Simulation summary

Crystal  Space group  Functional  Remark  Formation energy [eV per atom]
TaTi3Si4  Pmmm  LDA  doubtful: it includes the strain energy of another functional's geometry  -0.55